Simulation summary

Calculations on Ba<sub>2</sub>CoAs<sub>2</sub>O<sub>8</sub> (space group P-1) with r2SCAN+U yield a VB1–VB2 splitting in the spin channel of the VBM of 0.00 eV.

Calculations on FeMg<sub>30</sub>CuO<sub>32</sub> (space group P4/mmm) with r2SCAN+U yield a VB1–VB2 splitting in the spin channel of the VBM of 0.62 eV and an energy distance to the opposite-spin VBM of 0.30 eV.